{"compound": "Cu2HgSiS4", "space_group": "#121", "system": "temperature: 600, bands: hse06, doping: 19", "method": "Boltzmann transport with scattering in proportion to the density of states (r²SCAN's bands fitted to HSE06's, with spin-orbit coupling)", "n-type Seebeck coefficient S (10¹⁹ cm⁻³, 600 K, DOS-proportional scattering) [μV/K]": -152, "Seebeck coefficient α at n_h = 10¹⁹ cm⁻³ and T = 600 K with relaxation time τ ∝ 1/DOS [μV/K]": 419}
{"compound": "ferroelectric lithium metatantalate", "method": "TASK", "computed E_g^dir − E_g (TASK) [eV]": 0.03}
{"compound": "SrI2 (strontium diiodide)", "space_group": "#61", "method": "HSE06+D3", "magnetic moment [Bohr magnetons per atom]": 0.0}
{"compound": "Ni2Zn3Si (nickel zinc silicide)", "space_group": "#227", "method": "r²SCAN", "current spin polarisation (positive for majority spin) [%]": 0.00, "minimum plasma energy ħω_p over all directions [eV]": 4.85, "maximum directional plasma frequency ω_p,max [eV]": 4.85, "ρ_0λ [10⁻¹⁶ Ω m²]": 13.2, "best-axis ρλ product [10⁻¹⁶ Ω m²]": 13.2, "resistivity times electron mean free path along the axis where the product is largest [10⁻¹⁶ Ω m²]": 13.2}
{"compound": "Sc-Rh-In compound Sc2Rh3In", "space_group": "#164", "method": "r²SCAN", "current spin polarisation (positive for majority spin) [%]": 0.00, "minimum plasma energy ħω_p over all directions [eV]": 2.06, "maximum directional plasma frequency ω_p,max [eV]": 2.17, "ρ_0λ [10⁻¹⁶ Ω m²]": 45.8, "best-axis ρλ product [10⁻¹⁶ Ω m²]": 43.9, "resistivity times electron mean free path along the axis where the product is largest [10⁻¹⁶ Ω m²]": 50.1}
{"compound": "Al5P3Se3", "space_group": "#25", "system": "(121) surface", "method": "r²SCAN", "surface energy γ [J/m²]": 0.9}
{"compound": "Mg2In3CrS8 (magnesium indium chromium sulfide)", "space_group": "#166", "method": "HSE", "computed E_g^dir [eV]": 2.60, "computed E_g (with SOC) [eV]": 2.58}
{"compound": "α-gallium sesquioxide", "system": "(0001) surface", "method": "r²SCAN", "IP [eV]": 7.0}